{"formula": "GaN (P63mc) with Bi on 2.78% of the N sites (1.2×10²¹ cm⁻³)", "case": "periodic array of neutral dopants, at the undoped r2SCAN lattice, no spin-orbit coupling", "xc": "LAK on r²SCAN geometries", "remark": "not checked against measurements", "theoretical lowest in-gap impurity band centre, E − E_VBM [eV]": 1.01, "theoretical bottom of the lowest dopant-induced band in the gap, with respect to the VBM [eV]": 0.76, "theoretical top of the lowest impurity-state band in the gap above the valence band maximum [eV]": 1.63, "occupancy of the lowest-energy impurity band lying in the gap [%]": 100, "share on Bi of the lowest impurity band in the gap [%]": 35, "Bi-neighbor share of the lowest in-gap impurity band [%]": 20}
{"formula": "titanium-doped 4H-SiC (P6_3mc) with [Ti_C] = 7.6×10²⁰ cm⁻³ (1.56% of that sublattice)", "case": "dopants: neutral and periodic, site: quasi-cubic, neighbors: 4 Si, lattice: undoped r2SCAN, site symmetry: m, SOC: off", "xc": "r²SCAN", "remark": "not checked against measurements", "theoretical lowest in-gap impurity band centre, E − E_VBM [eV]": 1.06, "theoretical bottom of the lowest dopant-induced band in the gap, with respect to the VBM [eV]": 0.92, "theoretical top of the lowest impurity-state band in the gap above the valence band maximum [eV]": 1.20, "occupancy of the lowest-energy impurity band lying in the gap [%]": 100, "share on Ti of the lowest impurity band in the gap [%]": 45, "Ti-neighbor share of the lowest in-gap impurity band [%]": 23}
{"formula": "Pb-doped 3C-SiC (F-43m) with 3.12% of the C sites substituted (1.5×10²¹ cm⁻³)", "case": "periodic neutral impurities, r2SCAN lattice of the undoped host, spin-orbit coupling neglected", "xc": "HSE06 on r²SCAN geometries", "remark": "not checked against measurements; the valence band edge is ill-defined", "theoretical lowest in-gap impurity band centre, E − E_VBM [eV]": 0.56, "theoretical bottom of the lowest dopant-induced band in the gap, with respect to the VBM [eV]": 0.56, "theoretical top of the lowest impurity-state band in the gap above the valence band maximum [eV]": 1.29, "occupancy of the lowest-energy impurity band lying in the gap [%]": 100, "share on Pb of the lowest impurity band in the gap [%]": 34, "Pb-neighbor share of the lowest in-gap impurity band [%]": 24}